Crystal & System & Functional & Remark & Ga 1s binding energy shift in the initial-state approximation, relative to the Ga mean in the pristine film [eV] & Ga 1s binding energy shift without final-state effects, relative to the same atom in the absence of the defect [eV] \\
\hline
a-InGaZnO₄ & Ga atom (bonded to 5 O; 3.18 Å from the defect) at interstitial H (charge -1; as H on metal; nearest metals Ga at 1.6 Å, Zn at 2.9 Å, Ga at 3.2 Å, In at 3.2 Å and Ga at 3.3 Å) & DFT (r2SCAN) & not checked against measurements; a learned potential made the glass; usually not the lowest form at this charge; without the cell's charged background, about 0.2 eV higher per unit of positive charge; with the core hole its sign may differ & -0.32 & -0.07 \\